We ran HISS on neutral nitrogen at an interstitial site in tetragonal Ti6CuZn (space group P4/mmm) (32 atoms per supercell) and found that its D(E) averaged from about 0.4 eV below to about 0.4 eV above E_F is 0.784 states/eV per atom.